Computed values

When wz-GaN with a cation-site Sc concentration of 50% ((0001) thin film under +3% biaxial strain, one quasirandom Ga24Sc24N48 supercell) is calculated with DFT (PBEsol) (remark: not checked against measurements), the static k value perpendicular to the c-axis at fixed strain is 12.63 and the clamped static relative permittivity along the c axis is 24.58.
When wz-ZnO with a cation-site Cd concentration of 25% ((0001) thin film under +2% biaxial strain, one quasirandom Zn36Cd12O48 supercell) is calculated with DFT-LDA (remark: not checked against measurements; the gap is narrow, which makes responses unsure), the static k value perpendicular to the c-axis at fixed strain is 11.47 and the clamped static relative permittivity along the c axis is 12.21.